DFT results

r²SCAN+SOC run on SnSi2O6 (C2/c), electrons finished: peak relaxation-time-normalized power factor at 300 K = 2.9 ×10¹⁰ W/(m K² s), peak relaxation-time-normalized power factor at 600 K = 7.9 ×10¹⁰ W/(m K² s), peak relaxation-time-normalized power factor at 900 K = 14 ×10¹⁰ W/(m K² s)
r²SCAN+rVV10 run on CoCrS2 (P-4m2) finished: formation energy from the elements = -0.6 eV atom⁻¹